Computed values

Crystal, Case, Method, Remark, ¹⁷O quadrupole coupling constant (C_Q) [MHz]
melt-quenched amorphous InGaZnO₄ (quench rate 3 K/ps), "O atom (bonded to 2 In and 2 Ga at 1.91 to 2.42 Å), non-defective cell, melt-quench realization 3", LAK on r²SCAN geometries, such values missed their lab check; a learned potential made the glass, -3.91